DFT results

Formula & Space group & Case & Theory & Vacuum work function [eV] \\
\hline
O$_{2}$TeZr$_{2}$(20$\bar{2}$1) & #164 & - & r2SCAN & 3.93 \\
Cu$_{2}$In$_{2}$NiPd$_{3}$(101) & #69 & no spin & r2SCAN & 4.47 \\
Al$_{5}$GeTi$_{2}$(010) & #65 & - & PBEsol & 4.12 \\
C$_{2}$LaTa(11$\bar{2}$3) & #166 & - & r²SCAN+rVV10 & 2.60 \\